Calculated properties

C₆H₈N₂O₂Te in P2₁/c, monoclinic | rVV10 | avg. NN distance at the Te site (4 neighbors): 1.954 Å